With r²SCAN+rVV10, we obtain for polar orthorhombic HfO2 (S.G. 29, Pca21), 1.56% O site vacancies, uncompensated (fully relaxed Hf32O63 supercell) a V/N_cation of 33.02 Å³ and an average polar distortion amplitude per anion, measured from the fluorite positions of 0.294 Å.

With binary-encounter-Bethe (BEB) theory on Hartree-Fock orbitals with an ωB97M-V threshold, we obtain for gaseous SnH3Et (name: ethyltrihydridotin) (remark: not checked against measurements) a 70 eV total electron ionisation (EI) cross-section of 10.7 Å², a 100 eV total electron ionisation (EI) cross-section of 10.1 Å², a 200 eV total electron ionisation (EI) cross-section of 7.65 Å², a 500 eV total electron ionisation (EI) cross-section of 4.33 Å² and a 1000 eV total electron ionisation (EI) cross-section of 2.58 Å².